Calculated properties

[rev-vdW-DF2] ordered PdTe0.5Se1.5 [Pc, #7], -4.5% biaxial strain in the (001) plane: mean density of states in a window of roughly ±0.4 eV centred on EF = 0.391 states/eV per atom